Calculated properties

According to r²SCAN, an O atom (bonded to 1 In and 2 Ga; 3.29 Å from the defect) at interstitial H (charge -1; as H on metal; nearest metals In at 1.8 Å, In at 2.1 Å, Zn at 2.6 Å, Ga at 3.1 Å and In at 3.2 Å) in amorphous InGaZnO_x (In/Ga/Zn molar ratio 3/1/2) (remark: not checked against measurements; a learned potential made the glass; usually not the lowest form at this charge; without the cell's charged background, about 0.2 eV higher per unit of positive charge; with the core hole its sign may differ) has an O 1s BE shift (initial state only) vs. mean O BE of the defect-free film of 0.21 eV and an O 1s binding energy shift without final-state effects, relative to the same atom in the absence of the defect of 0.09 eV.

At the r2SCAN+rVV10 level, bare RuAl(110) following chlorine adsorption, 8.0 × 10¹⁴ cm⁻² Cl added (surface unit cell of 1.00 nm²) (remark: from a provisional projection; r2SCAN+rVV10's magnetism here may be an artefact) shows a baseline mean ICOHP per surviving Ru–Al back bond, prior to modification, surface Ru that goes on to bond 2 added Cl of -1.94 eV and a mean ICOHP per intact Ru–Al back bond in the modified surface, surface Ru carrying 2 added Cl of -1.67 eV.

At the r2SCAN with semicore states level, an O atom (bonded to 4 Zn at 1.95 to 2.08 Å) in amorphous InGaZnO_x (In/Ga/Zn molar ratio 5/1/6) (defect-free, melt-quenched sample 4) (remark: such values missed their lab check; a learned potential made the glass) shows a C_Q (e²qQ/h) of ¹⁷O of -2.84 MHz.

At the transition-state theory on ωB97M-V//r2SCAN+rVV10 level, the etch step (*O)2SiF2 + HF(g) + HF(g) → (*O)SiF3 + *OH + HF(g) (HF breaking the Si-O back bond, with a second HF as the proton's relay) on amorphous SiO2 with 4.1 OH per nm² (at a site where one Si atom starts bonded to F at 1.58, F at 1.58, O at 1.59, O at 1.61 Å, 1.45 nm² cell) (remark: r2SCAN+rVV10 missed its lab check on barriers; one patch of a glass that a learned potential made; one site of one small amorphous model; the reference surface relaxed to a lower form; the surface is metastable, as it has a lower form) shows a log10 of the surface reaction rate constant in s⁻¹ at 25 °C, from the adsorbed state of -2.8, a log10 of the surface reaction rate constant in s⁻¹ at 250 °C, from the adsorbed state of 3.1 and a log10 of the surface reaction rate constant in s⁻¹ at 600 °C, from the adsorbed state of 6.2.

At the harmonic transition-state theory on r2SCAN+rVV10//rev-vdW-DF2 level, Al(CH3)Cl2* → AlCl2* + CH3* on Mo(111) (remark: the same calculation in rev-vdW-DF2 missed its lab check on barriers) shows a log10 k$_{fwd}$ (s⁻¹) at 200 °C of 6.6, a log10 k$_{fwd}$ (s⁻¹) at 300 °C of 7.6, a log10 k$_{fwd}$ (s⁻¹) at 400 °C of 8.3, a lg(k$_{rev}$/s⁻¹) at 300 °C, site-normalised, unit coverages of 8.3 and a log10 of the probability of reaction per surface impingement from the gas at 300 °C of 0.0.

At the DD-r2SCAN + one-dimensional multiphonon theory with HSE06 coupling level, Ir on Ga's site in CuAu-I ordered InGaAs2 (P-4m2) (net spin 1 μB at charge +1 and 2 μB at charge 0) (remark: the spin is unsure; other routes probably dominate; such values missed their lab check badly, and real capture can be far faster) shows a direct nonradiative multiphonon electron capture cross section at T = 300 K, initial charge state +1 of 2.3e-21 cm².

At the ωB97M-V/C-PCM//B3LYP-D4 level, the aqueous cleavage of the Si-O bond of Si(OH)3-OCH3 (a cluster model of deposited SiO2) by F⁻ (3 further explicit waters, etchant at 1 mol/L, associative path) (remark: this method missed its lab check; the change with temperature is unreliable) shows a log10 of the pseudo-first-order Eyring rate constant per bond in s⁻¹ at 80 °C and 1 mol/L etchant of 1.7.

At the HSE06//r2SCAN+rVV10 level, the reaction HF(g) → F(surface) + 1/2 H2(g) on germanium (100) surface, initially bare with p(2×2) buckled dimers, with 1.6 × 10¹⁴ F atoms/cm² adsorbed (surface unit cell of 1.28 nm²) (remark: r2SCAN+rVV10 missed its lab check on metals) shows a ΔE$_r$ averaged over coverage from 0 to this value of -0.80 eV.

According to TASK, a Ge monovacancy in the vicinity of the Si$_{0.75}$Ge$_{0.25}$(001)/SiO$_2$ interface with Si$_{0.75}$Ge$_{0.25}$ epitaxially strained to Si (2.1 Å into Si$_{0.75}$Ge$_{0.25}$ from interface no. 1, site having 1 Ge and 3 Si atoms as bonding partners) (remark: one site in one model; a metastable level in HSE06; the defect moves or rebonds away from this site; includes a wider rearrangement of the stack; a lower state of another sort isn't counted; the same calculation in HSE06 missed its lab check) has an E(0/-1) − E$_V$, with E$_V$ of Si$_{0.75}$Ge$_{0.25}$ of 0.21 eV.

According to ωB97X-D3(BJ), gaseous TaCl3(NMe2)⁺ (singlet, cation of: trichloro(dimethylamido)tantalum) has a Hirshfeld partial charge on tantalum of 0.75 e, an algebraically smallest Hirshfeld charge of an individual chlorine atom of -0.02 e, a most positive chlorine Hirshfeld atomic charge of 0.02 e and a Hirshfeld charge on the NMe2 ligand of 0.26 e.

At the RPBE//rev-vdW-DF2 level, the step cyclo[C(CH)CCHCHCH]_ads → CHCCHCHCHC_ads on the IrSi(011) slab terminated by Si (bulk cell axes b < a < c) (remark: a much lower path may exist) shows an intrinsic activation energy of the surface step, from the adsorbed reactant of 2.00 eV.

At the B3LYP-D4/C-PCM with no outer waters level, [Pd(NH$_3$)$_2$(OH)(H$_2$O)]+ in water (square planar, S = 0) shows an O-H bond distance (most positive H) of 0.973 angstrom, a ZPE of 306.0 kJ mol⁻¹ and a co-ordination number of the palladium centre of 4.

According to HSE06-D3//r2SCAN+rVV10, NH$_3$ on the (001) face of fluorinated monoclinic ZrO$_2$ with 7.5 bridging F/nm² (associative (non-dissociative) adsorption at 0.93 nm⁻²) (remark: not checked against measurements) has an adsorption energy E$_{ads}$ (negative = exothermic) of -1.44 eV.

At the r2SCAN+rVV10//rev-vdW-DF2 level, CH$_3$ adsorbed on the Ru (10-11) facet (remark: the same calculation in rev-vdW-DF2 missed its lab check) shows an E$_{ads}$ (negative if bound) of -2.65 eV and a ΔE$_{form}$ (ref. CH$_4$(g) and H$_2$(g)) of -0.31 eV.

According to DD-RSH-CAM, a substitutional cobalt impurity at the aluminum site in AlSb has a nearest-neighbour Co–Sb distance, charge state 0 of 2.66 angstrom, a displacement of Co from the lattice site in charge state 0 of 0.03 angstrom, a nearest-neighbour Co–Sb distance, charge state -1 of 2.67 angstrom and a displacement of Co from the lattice site in charge state -1 of 0.03 angstrom.

At the rev-vdW-DF2 level, SiCl* → Cl* + Si* on Si-terminated tetragonal WSi$_2$(112) (remark: not checked against measurements) shows a reaction energy E$_{rxn}$, non-interacting separate adsorbates of -0.58 eV.